Simulation summary

We ran HSE03+SOC on Ag2Al3 (P-3m1) and found that its average DOS within approximately ±0.4 eV of the Fermi level is 0.277 states/eV per atom.
When a neutral nitrogen interstitial in CsTe2O6 (Fd-3m) (calculated in a cell of 36 atoms) is calculated with DFT-r2SCAN, the average DOS within approximately ±0.4 eV of the Fermi level is 0.074 states/eV per atom.
When Sr2Ga2Al (C2/m) is calculated with DFT-r2SCAN, the average DOS within approximately ±0.4 eV of the Fermi level is 0.470 states/eV per atom.
We ran optB86b-vdW on RuNi6Zn (P4/mmm) and found that its average DOS within approximately ±0.4 eV of the Fermi level is 1.408 states/eV per atom.
When a neutral tin antisite on the selenium site (site 1 of 3) in Cd4SnSe5 (C2/m) (calculated in a cell of 30 atoms) is calculated with DFT-HSE06, the average DOS within approximately ±0.4 eV of the Fermi level is 0.143 states/eV per atom.
When a neutral titanium antisite on the arsenic site (next to 3 Ti and 3 Zr) in Zr3TiSb2As2 (P3m1) (calculated in a cell of 32 atoms) is calculated with DFT-PBEsol, the average DOS within approximately ±0.4 eV of the Fermi level is 0.547 states/eV per atom.
When a neutral La vacancy in LaPtSi2 (Cmcm) (32-atom cell) is calculated with DFT-PBEsol, the average DOS within approximately ±0.4 eV of the Fermi level is 0.412 states/eV per atom.
When Pd5Ag2Te (I4mm) is calculated with DFT-r2SCAN, the average DOS within approximately ±0.4 eV of the Fermi level is 0.422 states/eV per atom.
We ran DFT-HSE06 on Y2MnSi2 (C2/m) and found that its average DOS within approximately ±0.4 eV of the Fermi level is 0.278 states/eV per atom and its highest spin magnetic moment among all atomic sites is 3.712 μ_B.
We ran DFT (LDA) on ZrFeNi4 (F-43m) and found that its average DOS within approximately ±0.4 eV of the Fermi level is 1.182 states/eV per atom, its spin polarisation of the electronic states near the Fermi level is -57.83 % and its highest spin magnetic moment among all atomic sites is 2.808 μ_B.
We ran DFT-r2SCAN on Ru2NiB2 (P4/mbm) and found that its average DOS within approximately ±0.4 eV of the Fermi level is 0.621 states/eV per atom.
We ran r2SCAN+SOC on Sr substituting for Ba (site 2 of 2) in Ba3ScZr2O9 (P-3m1) (1 in 6) and found that its average DOS within approximately ±0.4 eV of the Fermi level is 0.621 states/eV per atom.